DFT results

When a Hf<sub>Nb</sub> center (site 1 of 2) in NbRh (P2/m) (substituted fraction x = 1/12) is calculated with HSE06 (remark: doubtful: the cells may differ in a second way, such as a distortion that only some of them made, so their differences needn't come from the stated change), the density of electronic states g(E) within roughly 0.4 eV on either side of the Fermi level is 0.550 states/eV per atom.

We ran MS-PBEl on an I<sub>Te</sub> center (next to 1 Ca and 5 La) in CaLa<sub>4</sub>Te<sub>5</sub> (I4/m) (substituted fraction x = 1/15) and found that its density of electronic states g(E) within roughly 0.4 eV on either side of the Fermi level is 0.610 states/eV per atom.

When ScHf5N6 (C2/m) is calculated with LDA, the density of electronic states g(E) within roughly 0.4 eV on either side of the Fermi level is 0.292 states/eV per atom.

When MgVF<sub>6</sub> (R-3) is calculated with SOGGA (remark: doubtful: the cells may differ in a second way, such as a distortion that only some of them made, so their differences needn't come from the stated change), the density of electronic states g(E) within roughly 0.4 eV on either side of the Fermi level is 0.510 states/eV per atom.

We ran AM05 on an Ag<sub>Mg</sub> center in MgHfAl<sub>2</sub> (P4/mmm) (substituted fraction x = 1/8) and found that its density of electronic states g(E) within roughly 0.4 eV on either side of the Fermi level is 0.328 states/eV per atom.

We ran PBEsol on YCr<sub>4</sub>Cu<sub>3</sub>O<sub>12</sub> (Im-3) and found that its density of electronic states g(E) within roughly 0.4 eV on either side of the Fermi level is 0.441 states/eV per atom, its spin polarization around the Fermi energy is 65.58 % and its maximum site-projected spin moment is 1.735 μB.

We ran r2SCAN+SOC on V9W (P21/m) and found that its density of electronic states g(E) within roughly 0.4 eV on either side of the Fermi level is 1.442 states/eV per atom.

We ran LDA+U on PtCoO<sub>2</sub> (R-3m) and found that its density of electronic states g(E) within roughly 0.4 eV on either side of the Fermi level is 0.200 states/eV per atom.

When TiTaNb<sub>6</sub> (Amm2) is calculated with TASK, the density of electronic states g(E) within roughly 0.4 eV on either side of the Fermi level is 1.282 states/eV per atom.

When BaCu2P2 (P4/nmm) is calculated with r2SCAN, the density of electronic states g(E) within roughly 0.4 eV on either side of the Fermi level is 0.352 states/eV per atom.

When a neutral Ti<sub>Ir</sub> center (site 3 of 3) in La<sub>2</sub>TiIr<sub>4</sub>P<sub>3</sub> (P-4m2) (30-atom supercell) is calculated with SG4, the density of electronic states g(E) within roughly 0.4 eV on either side of the Fermi level is 0.662 states/eV per atom.

When an Ir<sub>Rh</sub> center in EuRhAl<sub>4</sub>Si<sub>2</sub> (P4/mmm) (substituted fraction x = 1/4) is calculated with SOGGA, the density of electronic states g(E) within roughly 0.4 eV on either side of the Fermi level is 0.592 states/eV per atom, the spin polarization around the Fermi energy is 56.56 %, the total magnetic moment per cell is 27.26 μB and the maximum site-projected spin moment is 6.490 μB.

When Hf substituting for U (18-fold site) in UCo4B (P6/mmm) (1 in 6) is calculated with PBEsol (remark: doubtful), the density of electronic states g(E) within roughly 0.4 eV on either side of the Fermi level is 1.176 states/eV per atom, the spin polarization around the Fermi energy is -28.30 %, the total magnetic moment per cell is 5.711 μB and the maximum site-projected spin moment is 1.024 μB.

When an Al<sub>Zn</sub> center in La<sub>2</sub>Zn<sub>2</sub>In<sub>3</sub> (P2<sub>1</sub>/m) (substituted fraction x = 1/8) is calculated with vdW-DF2, the density of electronic states g(E) within roughly 0.4 eV on either side of the Fermi level is 0.490 states/eV per atom.

We ran N12 on Sc2Ir6B (Fm-3m) (remark: doubtful) and found that its density of electronic states g(E) within roughly 0.4 eV on either side of the Fermi level is 0.464 states/eV per atom.

We ran AM05 on hexagonal Fe<sub>3</sub>Sn and found that its density of electronic states g(E) within roughly 0.4 eV on either side of the Fermi level is 0.762 states/eV per atom, its spin polarization around the Fermi energy is -26.25 % and its maximum site-projected spin moment is 2.362 μB. Measurements on it find an ordered moment of 2.27 μB (D0_19, for Fe, 77 K).

When a neutral V<sub>Sn</sub> center (next to 4 Si) in Sn<sub>2</sub>Si<sub>9</sub>C (P3m1) (36-atom supercell) is calculated with r2SCAN, the density of electronic states g(E) within roughly 0.4 eV on either side of the Fermi level is 0.153 states/eV per atom.

When YAgSi (Pnma) is calculated with WC, the density of electronic states g(E) within roughly 0.4 eV on either side of the Fermi level is 0.261 states/eV per atom.

When Au<sub>2</sub>Ag<sub>2</sub>GaSn<sub>7</sub> (P1) (pair in the middle configuration) is calculated with HSE06, the density of electronic states g(E) within roughly 0.4 eV on either side of the Fermi level is 0.367 states/eV per atom.

When a neutral Fe vacancy in FeRh2Al3 (P4/mmm) (24-atom cell) is calculated with WC, the density of electronic states g(E) within roughly 0.4 eV on either side of the Fermi level is 0.418 states/eV per atom.

When a Mn<sub>Nb</sub> center in TaNbC<sub>2</sub> (P-6m2) (substituted fraction x = 1/8) is calculated with r2SCAN, the density of electronic states g(E) within roughly 0.4 eV on either side of the Fermi level is 0.348 states/eV per atom, the spin polarization around the Fermi energy is 1.32 %, the total magnetic moment per cell is 4.492 μB and the maximum site-projected spin moment is 3.539 μB.

We ran r2SCAN+SOC on a neutral Sn vacancy in Hf5C3Sn2 (C2/m) (30-atom cell) and found that its density of electronic states g(E) within roughly 0.4 eV on either side of the Fermi level is 0.344 states/eV per atom.

When a Cd<sub>Zn</sub> center (site 2 of 3) in Sr<sub>2</sub>AuZn<sub>4</sub>Sn<sub>3</sub> (C222) (substituted fraction x = 1/12) is calculated with AM05, the density of electronic states g(E) within roughly 0.4 eV on either side of the Fermi level is 0.335 states/eV per atom.

We ran HSE06 on a neutral Sn<sub>Pd</sub> center in PdAu<sub>2</sub>Sn<sub>2</sub> (C2/c) (30-atom supercell) and found that its density of electronic states g(E) within roughly 0.4 eV on either side of the Fermi level is 0.301 states/eV per atom.